La2O3 in No. 148; TASK; calculated band gap 5.5 eV; vs measured: La2O3 (P-3m1): band gap 6.0 eV
YAsO3 in No. 160; DFT-PBEsol; C13 51.33 GPa; C33 63.04 GPa; C44 18.90 GPa; ν_VRH 0.367; longitudinal wave velocity of the polycrystalline aggregate 4.974 km/s; polycrystalline transverse sound velocity 2.280 km/s